Simulation summary

Compound	Symmetry	Case	Functional	Remark	Result
trigonal In3GaSe4	P3m1, no. 156	-	SevenNet-l3i5+D3(BJ) (machine-learned potential)	-	E_f -0.48 eV atom⁻¹
rhombohedral LiAlSe2	R3m, no. 160	-	PBEsol	doubtful	ε(0) 8.8
tetragonal Pb2ZrTaO6	P4/mmm, no. 123	at 4 GPa	PBEsol	-	calculated bandgap 0.00 eV
monoclinic In4S3Se3	P2/m, no. 10	-3% biaxial strain in the (001) plane	r2SCAN+D4	-	calculated bandgap 0.35 eV